TiMoTaO6 (space group P-31c), -3% uniaxial strain along [11-20]; GGA-PBEsol; net spin moment 0.3 μ_B/atom
intermetallic PtNi4 (space group I4/m, no. 87), +1.6% biaxial strain parallel to (001); BLYP; net spin moment 0.6 μ_B/atom
Li4RhO4 (space group I4/m); BEEF-vdW; net spin moment 0.3 μ_B/atom
Sr3Fe3Si2SbO14 (space group P321), spins parallel; rMGGAC; net spin moment 0.7 μ_B/atom
PuGa (space group R-3m); r2SCAN+SOC (remark: not the ground state); net spin moment 2.1 μ_B/atom
magnesium manganese selenide MgMnSe2 (space group P4/mmm, no. 123); GGA-PBEsol (remark: not the ground state); net spin moment 1.2 μ_B/atom
PuAl3 (space group Pm-3m), +4.5% biaxial strain in the (001) plane; mBEEF; net spin moment 0.0 μ_B/atom
intermetallic Pd3Pt2Ni3 (space group R3m, no. 160), spin-polarized, FM; GGA-PBEsol; net spin moment 0.5 μ_B/atom
molybdenum manganese selenide MoMn3Se4 (space group P-43m, no. 215), using the MoMn3Te4 cell parameters; r²SCAN (remark: doubtful); net spin moment 1.4 μ_B/atom
Fe2CrCSn (space group P4/mmm, no. 123), -2% biaxial strain parallel to (001); HSE; net spin moment 1.4 μ_B/atom
FePd2Ni6 (space group C2/m); AM05; net spin moment 0.8 μ_B/atom
cesium nickel fluoride Cs2NiF5 (space group P4/mmm, no. 123); WC; net spin moment 0.0 μ_B/atom
intermetallic VPt7 (space group Fm-3m, no. 225); PBEsol+SOC (remark: doubtful); net spin moment 0.1 μ_B/atom
barium ruthenium lead sulfide Ba2RuPbS6 (space group P4/mmm, no. 123), pressure: 4 GPa; r²SCAN; net spin moment 0.3 μ_B/atom
lanthanum titanium oxide LaTi7O12 (space group Im-3, no. 204); HSE; net spin moment 0.3 μ_B/atom
manganese iridium oxide Mn2IrO4 (space group Imma, no. 74), Imma chemical order, 46% hetero-pairs; HSE (remark: not the ground state); net spin moment 1.3 μ_B/atom
intermetallic Co4PtRh3 (space group R3m, no. 160); r²SCAN; net spin moment 1.3 μ_B/atom
PbInCo2Ir2Hf2 (space group P-4m2, no. 115); r²SCAN; net spin moment 0.4 μ_B/atom
intermetallic CrPt6Cu (space group P4/mmm, no. 123), P4/mmm chemical order, 67% hetero-pairs; GGA-PBEsol (remark: doubtful); net spin moment 0.3 μ_B/atom
intermetallic HfMn2Ni9 (space group P4/mmm, no. 123), uniaxial strain ε = +1.5% along [100]; HSE; net spin moment 1.0 μ_B/atom
iron monoaluminide (FeAl) (space group Pm-3m, no. 221), -0.8% biaxial strain parallel to (111); LDA; net spin moment 0.3 μ_B/atom
Y6IrO12 (space group R-3), +4.5% uniaxial strain along [0001], other dimensions held; HSE; net spin moment 0.2 μ_B/atom
manganese trifluoride (MnF3) (space group C2/c, no. 15), parallel (FM) spin order; r²SCAN; net spin moment 1.0 μ_B/atom